{"formula": "InAl3As4", "sg": "P-43m", "case": "Sn on Al's site, an ordered alloy", "xc": "r2SCAN with HSE06 band edges", "remark": "a further charge may be stable; this method missed its lab check", "highest stable charge q [e]": 1, "lowest stable defect charge state [e]": 0.00}
{"formula": "trigonal YOF", "case": "interstitial Pd atom", "xc": "r2SCAN with HSE06 band edges", "remark": "a further charge may be stable; a lower state may be missing; the carriers may be the host's own; a charge may not be stable", "highest stable charge q [e]": 4}